tetragonal Rb$_2$FBr in P4/mbm, no. 127, -1% uniaxial strain along [100]
functional: DFT (PBE)
volume per atom: 32 A^3/atom